Computed values

r2SCAN+rVV10 run on polar orthorhombic (Pca21) HfO2 with N on 3.12% of the anion sites and compensating vacancies on 1.56% of the O sites, epitaxial (001) film, in-plane biaxial strain of 0%, Hf32O61N2 supercell finished: mean Born effective charge of Hf = 5.16 e, mean Born effective charge of O = -2.61 e, mean Born effective charge of N = -3.05 e